Calculated properties

KNa3(SeO3)2 (space group P-3) by DFT-r2SCAN → ΔH_f -1.56 eV atom⁻¹
Cu2Au8Al (space group C2/m) by DFT-r2SCAN → ΔH_f -0.09 eV atom⁻¹